Calculated properties

Compound & Case & Functional & Selenium 4p content of the orbital vacated by vertical electron removal [%] & Nitrogen 2p content of the orbital vacated by vertical electron removal [%] & rms radius of the orbital vacated by ionization without geometry relaxation [Å] \\
\hline
gaseous SeH(hmds) & name: (bis(trimethylsilyl)amido)hydridoselenium & ωB97M-V//ωB97X-D3(BJ) & 88 & 5 & 1.6 \\